Calculated properties

Q: What does PBEsol give for RhCu2Al6 (P2/m)?
A: The density of states N(E) averaged over approximately EF ± 0.2 eV is 0.318 states/eV per atom.

Q: What does LDA give for SnWTe4 (P-6m2) (+1.5% biaxial strain in the (0001) plane)?
A: The density of states N(E) averaged over approximately EF ± 0.2 eV is 0.381 states/eV per atom.

Task: estimate the rev-vdW-DF2 result for SnMoSSe₃ (P3m1) (remark: doubtful: it relaxed to a cell whose proportions differ from the given one's by over 8%).
Answer: density of states N(E) averaged over approximately EF ± 0.2 eV 0.356 states/eV per atom

Task: estimate the PBE result for ZrPt₃Si₃Ge (Pm) (-1% biaxial strain in the (001) plane).
Answer: density of states N(E) averaged over approximately EF ± 0.2 eV 0.462 states/eV per atom

Q: What does PBEsol give for V₂O₅ (I4/mmm) (on the lattice of Ta2O5)?
A: The density of states N(E) averaged over approximately EF ± 0.2 eV is 0.375 states/eV per atom and the maximum atom-resolved spin moment is 0.203 μB.

Task: estimate the MS2 result for CSi₃ (Imm2).
Answer: density of states N(E) averaged over approximately EF ± 0.2 eV 0.115 states/eV per atom

Q: What does r2SCAN give for O1-LiTiS₂?
A: The density of states N(E) averaged over approximately EF ± 0.2 eV is 0.487 states/eV per atom and the mean magnitude of the group velocity on the Fermi surface is 3.876 10⁵ m/s.

Task: estimate the PBEsol result for a 2D sheet of VMoO₅ (+2% uniaxial strain in its plane, at right angles to a shortest lattice vector, other dimensions held).
Answer: density of states N(E) averaged over approximately EF ± 0.2 eV 0.219 states/eV per atom, spin polarization near EF 26.19 %, E_strained − E_unstrained 2.106 meV/atom and in-plane uniaxial stress (+ tensile, − compressive) 1.226 N/m

Q: What does RPBE give for Cu₃Mg₂CdAs₄ (P4̄2m)?
A: The density of states N(E) averaged over approximately EF ± 0.2 eV is 0.520 states/eV per atom.

Q: What does PBE give for 4H-Ag (+0.75% uniaxial strain along [1-100])?
A: The density of states N(E) averaged over approximately EF ± 0.2 eV is 0.272 states/eV per atom and the mean magnitude of the group velocity on the Fermi surface is 13.56 10⁵ m/s.

Q: What does r2SCAN give for In₂GaTe₃ (Immm)?
A: The density of states N(E) averaged over approximately EF ± 0.2 eV is 0.388 states/eV per atom.

Q: What does r2SCAN give for FeMn2CSn (P4/mmm) (+3% uniaxial strain along [100])?
A: The density of states N(E) averaged over approximately EF ± 0.2 eV is 0.668 states/eV per atom, the spin polarization near EF is -48.59 % and the maximum atom-resolved spin moment is 3.031 μB.

Q: What does TPSS give for LuAg₂ (I4/mmm)?
A: The density of states N(E) averaged over approximately EF ± 0.2 eV is 0.358 states/eV per atom and the mean magnitude of the group velocity on the Fermi surface is 6.620 10⁵ m/s.

Task: estimate the PBEsol result for ThNi₂Si₂ (I4/mmm).
Answer: density of states N(E) averaged over approximately EF ± 0.2 eV 0.567 states/eV per atom, isotropic shear modulus μ (Hill approximation) 80.34 GPa, VRH Young's modulus 207.3 GPa, c11 275.0 GPa, c12 103.6 GPa and c13 119.4 GPa

Q: What does PBE give for PVO3 (P4mm) (at 5 GPa)?
A: The density of states N(E) averaged over approximately EF ± 0.2 eV is 0.369 states/eV per atom, the spin polarization near EF is 50.47 % and the maximum atom-resolved spin moment is 1.117 μB.

Task: estimate the PBEsol result for FeMn3Zn4 (P4/mmm) (+2% biaxial strain in the (001) plane).
Answer: density of states N(E) averaged over approximately EF ± 0.2 eV 0.615 states/eV per atom, spin polarization near EF -40.57 %, maximum atom-resolved spin moment 2.762 μB, E_strained − E_unstrained 3.057 meV/atom and average in-plane stress (tensile positive) 1.948 GPa